## Ti4Ta2C5 (C2/m)
r2SCAN meta-GGA results
formation energy per atom: -1.0 eV per atom

## ZnPbTi4N2 (P-6m2), In substituting for Ti (site 2 of 2), 1 in 16
rVV10 results
substitutional energy: 3.9 eV

## HfTi5N5 (C2/m), W_{Hf} center, 1/4 substitution
r2SCAN meta-GGA results
average DOS within approximately ±0.4 eV of the Fermi level: 0.465 states/eV per atom

## (100) TlInF3 surface (I4/mmm), t_film = 4.3 Å
r²SCAN+SOC results
E_surf: 0.3 J m⁻²

## La2PbSnO6 (R3)
B3PW91 results
theoretical largest gap near EF: 4.283 eV
theoretical HOMO-LUMO gap: 4.283 eV

## PbSnSSe (P2/m)
r2SCAN meta-GGA results
a: 7.339 Å
unit cell dimension b: 4.242 Å
cell parameter along the c axis: 7.361 Å

## SrCa2Pt9 (R-3m), Na_{Sr} center, 1/4 substitution
r2SCAN meta-GGA results
average DOS within approximately ±0.4 eV of the Fermi level: 0.532 states/eV per atom

## CdIn2GeO6 (R3), Ne_{i}^0 center, 40-site supercell, all Δμ = 0 relative to the elemental phases
DFT (PBEsol) results
formation enthalpy: 2.3 eV